First-principles data

Task: estimate the BEEF-vdW on rev-vdW-DF2 geometries result for an ordered monolayer of the thiol C6HF5S (R-SH → RS* + ½ H2, R = pentafluorophenyl) on uncoated RuAl(110) substrate (2.66 molecules/nm², 1 per cell) (remark: not checked against measurements; r2SCAN+rVV10's magnetism here may be an artefact; a packing with broken molecules is lower, so the layer may not last).
Answer: average reaction energy per adsorbate (uncoated surface and gas as reference, negative = favourable) -1.92 eV